Computed values

Task: estimate the DD-RSH-CAM result for Sb incorporated on the Ge sublattice (Sb_Ge) in barium digermanate (BaGe₂O₅) (Cmce) (8f lattice site located at 0, 0.17, 0.82) (remark: further charges may be stable).
Answer: (+/-) level relative to the valence band maximum 5.14 eV and (+/-) level's depth below the conduction band minimum 0.37 eV

Q: What does HSE06 give for the S self-interstitial (Sᵢ) in BaPt₂S₃ (P4₁2₁2)?
A: The (+/0) level relative to the valence band maximum is 0.06 eV and the (+/0) level's depth below the conduction band minimum is 2.02 eV.

Q: What does r2SCAN with HSE06 band edges give for a Ge-on-Se antisite defect (Ge_Se) in Al₂GeSe (I4̄2d) (remark: further charges may be stable)?
A: The (0/-) level relative to the valence band maximum is 0.68 eV, the (0/-) level's depth below the conduction band minimum is 1.13 eV, the (-/2-) level relative to the valence band maximum is 1.08 eV and the (-/2-) level's depth below the conduction band minimum is 0.73 eV.

Q: What does r2SCAN with HSE06 band edges give for a missing Dy atom (v_Dy) in scheelite-type dysprosium orthoniobate (remark: further charges may be stable; 4f levels left out)?
A: The (-/2-) level relative to the valence band maximum is 1.27 eV, the (-/2-) level's depth below the conduction band minimum is 4.18 eV, the (2-/3-) level relative to the valence band maximum is 1.31 eV and the (2-/3-) level's depth below the conduction band minimum is 4.15 eV.